DFT results

In4Ga4S3Se5 [P3m1, #156], V(Ga)^× (next to 1 In and 3 S), calculated in a cell of 48 atoms | rVV10 (remark: doubtful: the moment doesn't fit the electron count, so bands are partly filled on this k-mesh) | net magnetic moment of the simulation cell (spin only) 0.625 μ_B | maximum spin magnetic moment on a single atom 0.050 μ_B
In6Ga2As5Sb3 [Cm, #8], V(Sb)^× (site 1 of 3), calculated in a cell of 32 atoms | PBEsol (remark: doubtful) | net magnetic moment of the simulation cell (spin only) 0.485 μ_B | maximum spin magnetic moment on a single atom 0.071 μ_B
Sr2H3B5O11 [C2], neutral B vacancy (site 3 of 3), 42-atom cell | PBEsol | net magnetic moment of the simulation cell (spin only) 1 μ_B | maximum spin magnetic moment on a single atom 0.509 μ_B
4H-SiC [P63mc], Cd substituting for Si (site 2 of 2), 1 in 16 | LDA (remark: doubtful) | net magnetic moment of the simulation cell (spin only) 0.108 μ_B | maximum spin magnetic moment on a single atom 0.013 μ_B
La2SiO5 [P21/c], Ca substituting for La (8-fold site), 1 in 8 | BLYP | net magnetic moment of the simulation cell (spin only) 1 μ_B | maximum spin magnetic moment on a single atom 0.623 μ_B
RuAl2 [I4/mmm], Pb substituting for Ru, 11.1% Pb | r²SCAN+SOC | net magnetic moment of the simulation cell (spin only) 1.914 μ_B | maximum spin magnetic moment on a single atom 0.361 μ_B | magnitude of the largest atomic orbital magnetic moment 0.007 μ_B
Ga4Al4Te3Se5 [P3m1], P substituting for Se (site 2 of 5), 1 in 20 | DSH (remark: doubtful) | net magnetic moment of the simulation cell (spin only) 1 μ_B | maximum spin magnetic moment on a single atom 0.253 μ_B
InGaSTe [Pm], Bi substituting for Te (4-fold site), 1 in 8 | AM05 (remark: doubtful) | net magnetic moment of the simulation cell (spin only) 0.002 μ_B | maximum spin magnetic moment on a single atom 0.000 μ_B
GaTaO4 [Pnc2], neutral Ga vacancy, 24-atom cell | AM05 | net magnetic moment of the simulation cell (spin only) 3 μ_B | maximum spin magnetic moment on a single atom 0.566 μ_B
Sn3O4 [P21/c], As substituting for O (site 1 of 2), 1 in 16 | LDA (remark: doubtful) | net magnetic moment of the simulation cell (spin only) 0.001 μ_B | maximum spin magnetic moment on a single atom 0.000 μ_B
TaNiGa [F-43m, #216], V(Ga)^×, calculated in a cell of 24 atoms | PBEsol | net magnetic moment of the simulation cell (spin only) 1.023 μ_B | maximum spin magnetic moment on a single atom 0.105 μ_B
La3NbO7 [Cmcm], Ca substituting for La (4-fold site), 16.7% Ca | r2SCAN | net magnetic moment of the simulation cell (spin only) 1 μ_B | maximum spin magnetic moment on a single atom 0.140 μ_B
Li2PdBr6 [P-31m, #162], V(Br)^×, calculated in a cell of 27 atoms | r²SCAN+rVV10 | net magnetic moment of the simulation cell (spin only) 1 μ_B | maximum spin magnetic moment on a single atom 0.445 μ_B
Mn2FeInN [P4/mmm, #123], V(In)^×, calculated in a cell of 30 atoms | HSE03 | net magnetic moment of the simulation cell (spin only) 60.67 μ_B | maximum spin magnetic moment on a single atom 3.719 μ_B
Cd6Se5Te [Pmm2, #25], V(Cd)^× (site 4 of 4), calculated in a cell of 24 atoms | DSH (remark: doubtful) | net magnetic moment of the simulation cell (spin only) 0.500 μ_B | maximum spin magnetic moment on a single atom 0.083 μ_B
Sr3Sc4O9 [R3, #146], Cd(Sc) (site 2 of 4), 1 out of 8 | PBEsol | net magnetic moment of the simulation cell (spin only) 1 μ_B | maximum spin magnetic moment on a single atom 0.165 μ_B
SrAl4O7 [C2/c, #15], Cd(Al) (site 1 of 2), 1 out of 16 | r2SCAN | net magnetic moment of the simulation cell (spin only) 1 μ_B | maximum spin magnetic moment on a single atom 0.529 μ_B
MgCd6Se3Te4 [R3m, #160], In(Cd) (site 5 of 6), 1 out of 18 | r2SCAN (remark: doubtful: the moment doesn't fit the electron count, so bands are partly filled on this k-mesh) | net magnetic moment of the simulation cell (spin only) 0.556 μ_B | maximum spin magnetic moment on a single atom 0.128 μ_B
glaserite-type K3ScV2O8, Ba(K) (12-fold site), 11.1% Ba doping | PBEsol (remark: doubtful) | net magnetic moment of the simulation cell (spin only) 0.295 μ_B | maximum spin magnetic moment on a single atom 0.030 μ_B
CsVS2O8 [P-3, #147], Li(i)^×, calculated in a cell of 36 atoms | r²SCAN+D3(BJ) | net magnetic moment of the simulation cell (spin only) 7 μ_B | maximum spin magnetic moment on a single atom 1.916 μ_B
rhombohedral Ba2BiTaO6, La(Ba), 1 out of 8 | Hartree-Fock | net magnetic moment of the simulation cell (spin only) 1 μ_B | maximum spin magnetic moment on a single atom 0.405 μ_B
bridgmanite (MgSiO3) [Pnma], In substituting for Mg, 1 in 8 | r2SCAN | net magnetic moment of the simulation cell (spin only) 1 μ_B | maximum spin magnetic moment on a single atom 0.280 μ_B
NiAl2O4 [I41/amd], Au substituting for Al, 1 in 8 | HSE06 | net magnetic moment of the simulation cell (spin only) 8 μ_B | maximum spin magnetic moment on a single atom 1.754 μ_B
Tl6SI4 [P4/mnc, #128], Cd(Tl) (site 1 of 2), 1 out of 24 | PBEsol (remark: doubtful: the moment doesn't fit the electron count, so bands are partly filled on this k-mesh) | net magnetic moment of the simulation cell (spin only) 0.500 μ_B | maximum spin magnetic moment on a single atom 0.107 μ_B
MoOCl3 [C2], N substituting for O, 1 in 6 | rVV10 | net magnetic moment of the simulation cell (spin only) 5 μ_B
HfGeO4 [I41/a], Cu substituting for Hf, 1 in 8 | mBJ | net magnetic moment of the simulation cell (spin only) 3 μ_B | maximum spin magnetic moment on a single atom 1.122 μ_B
TiPt4Se5Te5 [P3m1], P substituting for Te (site 2 of 5), 6.67% P | HSE06+D3(BJ) (remark: doubtful: the run may have ended in a false, metastable or unconverged electronic or spin state) | net magnetic moment of the simulation cell (spin only) 0.026 μ_B | maximum spin magnetic moment on a single atom 0.035 μ_B
Mg2InAl3O8 [C2/m, #12], V(Al)^× (4-fold site), calculated in a cell of 28 atoms | LAK | net magnetic moment of the simulation cell (spin only) 3 μ_B | maximum spin magnetic moment on a single atom 0.725 μ_B
Mg2SiO4 [P-3m1, #164], Ga(Mg) (site 1 of 2), 1 out of 12 | AM05+U | net magnetic moment of the simulation cell (spin only) 0.998 μ_B | maximum spin magnetic moment on a single atom 0.466 μ_B
CrPtPd6 [P4/mmm, #123], Ag(Pt), 1 out of 4 | r2SCAN (remark: doubtful) | net magnetic moment of the simulation cell (spin only) 8.944 μ_B
Tl3AsSe3 [R3m, #160], As(Se)^×, calculated in a cell of 28 atoms | LDA (remark: doubtful: the moment doesn't fit the electron count, so bands are partly filled on this k-mesh) | net magnetic moment of the simulation cell (spin only) 0.683 μ_B | maximum spin magnetic moment on a single atom 0.122 μ_B
Mn2SnS6 [C2/m, #12], V(S)^× (next to 1 Mn and 2 Sn), calculated in a cell of 27 atoms | r²SCAN+rVV10 | net magnetic moment of the simulation cell (spin only) 18 μ_B | maximum spin magnetic moment on a single atom 3.632 μ_B